A15 Nb3Pt, Pb dopant on a Nb site, 16.7% Pb doping | r²SCAN | DOS within ~0.4 eV of EF: 0.806 states/eV per atom